DFT results

Task: estimate the r2SCAN+rVV10 result for AlKTe2 (I4/mcm) (absolute temperature 300 K).
Answer: κ_lat 2.4 W/(m K), isotopically pure lattice thermal conductivity 2.4 W/(m K), polycrystalline lattice thermal conductivity (100 nm grain size) 1.8 W/(m K), phonon thermal diffusivity Dph 1.9 mm²/s, isochoric volumetric heat capacity 1.24 MJ/(m³ K) and heat-capacity-weighted relative anharmonic linewidth (% of phonon frequency) 1.5